First-principles data

We ran r²SCAN on TlMg₇ScSi₇F₄₈ (P1, no. 1) and found that its atomic volume is 12 Å³ per atom.
We ran r2SCAN+rVV10 on Hg₃As₄O₁₂I₂ (C2/m, no. 12) and found that its atomic volume is 16 Å³ per atom.
When KGa5Ge3Si12Se4 (P-3m1) is calculated with r2SCAN+rVV10, the atomic volume is 23 Å³ per atom.
We ran r²SCAN on MnFe₃PTe₂Cl₂ (Pc, no. 7) and found that its atomic volume is 22 Å³ per atom.